Crystal  Space group  Case  Method  Remark  Result
V_Te in free-standing monolayer GaTe  -  -  rev-vdW-DF2  not checked against measurements  formation energy when neutral (from solid Te) 2.12 eV; formation energy when neutral (Ga-rich) 1.55 eV; formation energy when neutral (Te-rich) 2.12 eV
Ta/1H-WS₂ free-standing monolayer with one S2 double vacancy, both S atoms of a column removed (one Ta atom)  -  relaxed adsorption geometry  r2SCAN+rVV10  -  Bader charge of Ta 0.87 e; Hirshfeld moment of Ta 0.06 μB; net spin moment 1 μB; shortest Ta-W distance 2.52 Å; shortest Ta-S distance 2.65 Å
a-InGaZnO₄ obtained at a quenching rate of 270 K ps⁻¹  -  Zn atom (bonded to 4 O; 2.59 Å from the defect) at interstitial H (charge -1; as a hydroxyl; nearest metals Zn at 2.6 Å, In at 2.6 Å, In at 2.7 Å, Ga at 3.0 Å and In at 3.4 Å)  r²SCAN  not checked against measurements; a learned potential made the glass; metals trap two of the electrons, and in HSE06 such forms are almost never as stable as charge +1; without the cell's charged background, about 0.2 eV higher per unit of positive charge; with the core hole its sign may differ  initial-state Zn 1s binding-energy shift (relative to its element's mean in the defect-free film) -0.44 eV; initial-state Zn 1s binding-energy shift (relative to the same atom without the defect) 0.30 eV
α-alumina  R3̄c  vacancy on the Al sublattice, charge -2, spin 1/2, about C1 symmetry, nucleus: Al with 6 O at 1.86 to 1.94 Å, 1.89 Å from the atom with the most spin  HSE06  the isotropic part lacks core polarization  isotropic ²⁷Al hyperfine coupling a -19.6 MHz; axial ²⁷Al hyperfine coupling b (A∥ = a + 2b) 1.11 MHz
the gas-phase reaction Zr(NMe2)(OiPr)3 → Zr(OiPr)3 + NMe2  -  -  ωB97M-V//PBE0-D3(BJ)  not checked against measurements  bond dissociation enthalpy at 298 K 357.1 kJ/mol; Gibbs energy of reaction at 298 K and 1 bar 295 kJ/mol; Gibbs energy of reaction at 500 K and 1 bar 251 kJ/mol; Gibbs energy of reaction at 700 K and 1 bar 208 kJ/mol
P-doped amorphous SiO2 (PSG) with eight Si atoms for every P atom (simulation cell Si₃₂P₄O₇₄)  -  reaction P=O + H2O → P(OH)-OH of one molecule with one P=O bond, at one 1.46 Å bond picked as typical, with the attacked P bonded to 4 O, and the double bond's O to 1 P  transition-state theory on r2SCAN+rVV10  not checked against measurements; the glass is a bond-switching model; no tunnelling or back reaction  log10 of the prefactor in s⁻¹ (including the zero-point term, 25 °C) 13.7; log10 of the rate constant in s⁻¹ (once the molecule is beside the bond, 400 °C) 0.5; log10 of the rate per bond in s⁻¹ (in equilibrium with the gas at 1 bar, 400 °C) -2.6; log10 of the prefactor in s⁻¹ (including the zero-point term, 400 °C) 12.7; log10 of the rate constant in s⁻¹ (once the molecule is beside the bond, 900 °C) 5.4; log10 of the rate per bond in s⁻¹ (in equilibrium with the gas at 1 bar, 900 °C) 0.8
bare W(110)  -  (tert-butylimido)tris(dimethylamido)tantalum adsorbed on a full inhibitor layer of (dimethylamino)trimethylsilane (bound by SiMe3(NMe2) → SiC5H14N* + ½ H2; 2.0 per nm²), less one molecule per cell,, 1.48 nm² cell  rev-vdW-DF2//r2SCAN+rVV10  not checked against measurements  molecular adsorption energy (negative if bound) -1.62 eV
reaction RuO(MeCp)* → RuO* + (MeCp)* on Ru(0001)  -  -  harmonic transition-state theory on optB88-vdW//rev-vdW-DF2  the same calculation in rev-vdW-DF2 missed its lab check on barriers; DFT didn't follow the whole path  log10 of the forward rate constant in s⁻¹ (200 °C) 0.2; log10 of the forward rate constant in s⁻¹ (300 °C) 2.3; log10 of the forward rate constant in s⁻¹ (400 °C) 3.8; log10 of the backward rate constant in s⁻¹ (300 °C, per site at unit coverages) 1.3
Si(111):F (1 F per top Si)  -  etch step (*Si)SiF3 + HCl(g) → *SiH + SiClF3(g) (HCl breaking the last Si-Si back bond; once the site has reacted with 2 F2), in-plane cell area of 1.15 nm²  rev-vdW-DF2//r2SCAN+rVV10  r2SCAN+rVV10 missed its lab check on barriers; a lower path may exist; an adsorbed atom starts beneath the surface; may include the relief of strain in an etched pit; other bonds change too  reverse barrier (from the adsorbed products) 2.43 eV
a-SiO₂ with a surface OH coverage of 4.1 per nm²  -  reaction O-[C4H12NSi]* + AlMe3 → O-AlMe2* + [C4H12NSi]Me (AlMe3 = trimethylaluminium) at a full inhibitor layer of bis(dimethylamino)dimethylsilane (bound by SiMe2(NMe2)2 + H* → SiC4H12N* + C2H7N; 2.1 per nm²), supercell area of 1.45 nm²  HSE06-D3(BJ)//r2SCAN+rVV10  not checked against measurements; one patch of a glass that a learned potential made; the slab has a lower form  transition-state energy (relative to the separated reactants) 0.73 eV; activation barrier (from the adsorbed state) 1.94 eV; reaction energy (from the separated reactants to the adsorbed products) -1.41 eV
interstitial O₂ in amorphous InGaZnO_x (In:Ga:Zn = 2:1:1)  -  at a void-edge site hosting molecular O₂ (S = 1) at q = 0, neither O coordinated to a metal, E_F = E_C, O₂ gas reference  HSE06  a learned potential made the glass; not checked against measurements, and a related check on crystals missed; without dispersion; one site in one model  formation energy (charge 0) 0.11 eV; formation energy (charge -1) -0.06 eV; formation energy (charge -2) 0.22 eV
formation of Co(Me-amd)* and O* from CoO(Me-amd)* on the (0001) surface of cobalt  -  Me-amd: N,N'-dimethylacetamidinate  harmonic transition-state theory on RPBE//rev-vdW-DF2  -  log10 of the forward rate constant in s⁻¹ (200 °C) -0.2; log10 of the forward rate constant in s⁻¹ (300 °C) 2.0; log10 of the forward rate constant in s⁻¹ (400 °C) 3.5; log10 of the backward rate constant in s⁻¹ (300 °C, per site at unit coverages) 2.6
loss of one Cl atom from adsorbed TiCl₂ to the N/Ti-terminated TiN(100) surface, leaving TiCl* and Cl*  -  -  RPBE//rev-vdW-DF2  the saddle has no imaginary mode on a rigid slab  activation barrier from the adsorbed reactant 1.55 eV
iPr-amd adsorbed on Al/Ni-terminated NiAl(110)  -  iPr-amd: N,N'-diisopropylacetamidinate  rev-vdW-DF2  this method missed its lab check  formation energy (against CH4(g), NH3(g) and H2(g)) 5.40 eV
single Cl-for-O substitution in an amorphous oxide with cation composition In:Ga:Zn = 1:1:4  -  fourfold O site in the pristine host, with Ga at 1.84 Å, Zn at 1.99 and 2.25 Å, and In at 2.18 Å  HSE06 (relaxed in HSE06)  a learned potential made the glass; not checked against measurements; one site in one model  transition level below conduction band (+1/-1) -0.38 eV
dimolybdenum carbide (Mo₂C)  Pbcn  Cu diffusing by the vacancy mechanism, on the Mo site, paired with a V_Mo, axes a < c < b  HSE06 on r2SCAN geometries  not checked against measurements; a hybrid on so coarse a k-mesh is unreliable in a metal; activation energies built on it missed their lab check  migration barrier (along [001]) 2.99 eV
aqueous [TiCl2(H2O)4]²⁺  -  octahedral, singlet  ωB97M-V/SMD//B3LYP-D4 with 12 explicit outer waters  -  total intrinsic atomic orbital charge on the outer waters 0.83 e
neutral loss of NC₄H₈ on electron ionization of gaseous GeCl₃(NC₄H₈) (products: GeCl₃⁺ + NC₄H₈ + 2 e⁻)  -  ligand: pyrrolidino  r2SCAN-D4//ωB97X-D3(BJ)  not checked against measurements  thermochemical threshold energy at 0 K 11.31 eV
gas-phase protolysis Al(N(CH3)2)3 + CH3OH → Al(N(CH3)2)2(CH3O) + HN(CH3)2  -  -  PW6B95-D3(BJ)//ωB97X-D3(BJ)  -  reaction enthalpy at 298 K -47.8 kJ/mol
O₂Si≡Si• centre near the SiO₂/Si(001) interface, model 2  -  0.9 Å into the amorphous SiO2 from interface 1, total charge 0, reaction: Si• + HCl → Si-Cl + H  LC-ωPBE  one path at one site in one model; a route with other bond changes is lower; not checked against measurements  energy of the transition state relative to the neutral dangling bond alone and HCl in the gas 0.96 eV
bixbyite indium oxide  -  Zn interstitial, charge state +2  HSE06  -  distance from Zn to In (the 2nd to 4th nearest In) 2.66 Å; stretching force constant between Zn and In (the 2nd to 4th nearest In) 5.5 eV/Å²
single gas-phase pair of neutral P and Pt atoms  -  b = 0 trajectory on the lowest electronic state found, as a function of relative translational energy  scalar-relativistic PBE0  not checked against measurements; lacks spin-orbit coupling, which matters here  distance of closest approach (at 1 eV) 1.624 Å; distance of closest approach (at 3 eV) 1.570 Å; distance of closest approach (at 10 eV) 1.450 Å; distance of closest approach (at 30 eV) 1.277 Å; distance of closest approach (at 100 eV) 1.043 Å
anatase TiO₂:Be,H (1 Be replacing Ti, 2 interstitial H, 8-formula-unit cell)  -  minimum-energy configuration among those examined, symmetry P1, at zero applied stress, ideal anatase axes ordered a ≤ b  LDA  the same calculation in r2SCAN+rVV10 missed its lab check  soft-mode frequency along a 242 cm-1; soft-mode frequency along b 229 cm-1; soft-mode frequency along c 287 cm-1; soft-mode share of the ionic permittivity along a 0.12; soft-mode share of the ionic permittivity along b 0.25; soft-mode share of the ionic permittivity along c 0.17
clean Mo(110)  -  O atom (bonded to H and C, and to Mo of the surface) of intact adsorbed MeOH, surface coverage 0.89 nm⁻²  r2SCAN on r2SCAN+rVV10 geometries  at best metastable, as a reacted form is lower  Bader charge of O (ground state) -1.25 e; Bader charge of O (with the core hole, counting its charge) -0.95 e; adsorbate's gain of Bader electrons with the core hole (which overstates the charge transfer) 0.51